Calculated properties

We ran RPBE on r2SCAN geometries on dissolved Re in W2C in P-31m (rich limits set by the pure elements or spontaneous vacancies, ignoring other compounds) (remark: the same calculation in r2SCAN missed its lab check) and found that its equilibrium activation energy of diffusion by W vacancies, from its most stable site (W-rich) is 3.88 eV and its equilibrium activation energy of diffusion by W vacancies, from its most stable site (C-rich) is 3.82 eV.